DFT results

formula & space group & method & result \\
\hline
CsCe(CO3)2 & C2/c & r²SCAN+U & NN C–O separation 1.27 Å; NN Ce–O separation 2.43 Å; NN Cs–O separation 3.03 Å \\
AuAgPd$_{4}$ & P2/c & r²SCAN & PDOS(E$_{F}$) of palladium 4d orbitals per eV per atom of Pd 1.58; PDOS(E$_{F}$) of silver 4d orbitals per eV per atom of Ag 0.14; PDOS(E$_{F}$) of gold 5d orbitals per eV per atom of Au 0.35 \\
PtYSr$_{2}$O$_{6}$ & P2$_{1}$/c & r²SCAN & average atomic basin volume of strontium from Bader analysis 16.6 Å^3; average atomic basin volume of yttrium from Bader analysis 11.8 Å^3; average atomic basin volume of platinum from Bader analysis 11.5 Å^3; average atomic basin volume of oxygen from Bader analysis 13.6 Å^3 \\
Sn$_{4}$InAg$_{3}$Ca$_{2}$ & P$\bar{4}$m2 & r²SCAN & number of electrons in occupied 5s states per Sn atom 1.5; centroid of the occupied Sn 5s PDOS (E$_{F}$ = 0) -7.53 eV; number of electrons in occupied 5p states per Sn atom 3.3; centroid of the occupied Sn 5p PDOS (E$_{F}$ = 0) -2.85 eV \\
Y$_{4}$Te$_{3}$S$_{4}$ & C2/m & r²SCAN+rVV10 & bulk modulus B 57 GPa \\
Au$_{2}$SCl$_{2}$ & P$\bar{1}$ & r²SCAN+rVV10 & ΔE$_{f}$ -0.30 eV per atom \\
Co$_{2}$VNb & P4/mmm & r²SCAN & absorption cross section per particle volume (C$_{abs}$/V) for a small sphere immersed in water, 400 to 700 nm 8.0 μm²/μm³; absorption cross section per particle volume (C$_{abs}$/V) for a small sphere immersed in water, 700 to 1350 nm 4.7 μm²/μm³ \\
Cd$_{2}$Na$_{3}$SbO$_{6}$ & C2/m & r²SCAN & average atomic basin volume of sodium from Bader analysis 8.2 Å^3; average atomic basin volume of cadmium from Bader analysis 14.6 Å^3; average atomic basin volume of antimony from Bader analysis 9.2 Å^3; average atomic basin volume of oxygen from Bader analysis 14.6 Å^3 \\